Simulation summary

We ran hybrid DFT (HSE06) on a Ga-for-Al substitution neighboring an Y-for-Al substitution (Ga_{Al}–Y_{Al}) in wurtzite AlN (P63mc) (charge +1, spin 1/2, about C1 symmetry, nucleus: Al with 4 N at 1.85 to 1.90 Å, 5.23 Å from the atom with the most spin) and found that its quadrupole coupling eQVzz/h of ²⁷Al is 2.43 MHz, its field-gradient asymmetry η is 0.59 and its net spin on the atom (in its Voronoi cell) is 0.000 electrons. We ran PBEsol on HSE06 geometries on a Hf-for-Al substitution neighboring a vacancy on the O sublattice (Hf_{Al}–V_{O}) in theta-Al2O3 (C2/m) (charge 0, spin 1/2, on the Al site with 6 O at a mean 1.93 Å and the O site with 3 Al at a mean 1.79 Å, about Cs symmetry, nucleus: Al with 6 O at 1.86 to 2.02 Å, 3.21 Å from the atom with the most spin, mean of 2 alike) and found that its quadrupole coupling eQVzz/h of ²⁷Al is 3.26 MHz and its net spin on the atom (in its Voronoi cell) is 0.003 electrons.